crystal; case; method; remark; result
(11-21) symmetric tilt boundary about the [1-100] axis in hexagonal close-packed Ru; -; DFT (PBEsol); not checked against measurements; work of separation of the interface 6.58 J/m²
low-density amorphous structure of InGaZnO4 at 5.53 grams per cubic centimetre; "O atom (neighbours In at 2.05 Å (which has 4 O), In at 2.21 Å (5 O), In at 2.22 Å (5 O); 3.24 Å from the defect) at an O vacancy (charge +1; the missing O was bonded to 1 In, 1 Ga and 1 Zn; nearest metals Ga at 1.9 Å, In at 2.1 Å, Zn at 2.7 Å, Zn at 2.8 Å and Zn at 3.4 Å)"; LAK on r2SCAN geometries; "a learned potential made the glass; it may ionize in a larger cell; this form is never the stable one in HSE06"; "s-orbital spin population in the atom's PAW sphere 0.004 electrons; p-projected spin density integrated over the atomic PAW sphere 0.059 electrons"
polar orthorhombic (Pca21) HfO2 with In on 12.5% of the cation sites and compensating vacancies on 3.12% of the O sites; stress-free, one quasi-random Hf28In4O62 cell; hybrid DFT (HSE06); not checked against measurements; ε_∞ (mean) 4.34
monoclinic HfO2; interstitial Au (Au_i) diffusion, path: the lowest for long-range travel, charge +3; DFT (r2SCAN); "a rival form or path lies close; not checked against measurements"; "diffusion barrier at -1.5% volume change under isotropic (hydrostatic) strain 3.932 eV; diffusion barrier at +1.5% volume change under isotropic (hydrostatic) strain 3.738 eV; migration energy at -2% biaxial strain in the (001) plane 3.903 eV; migration energy at +2% biaxial strain in the (001) plane 3.659 eV; migration energy at -1% strain under uniaxial stress along [100] 3.742 eV; migration energy at +1% strain under uniaxial stress along [100] 3.935 eV"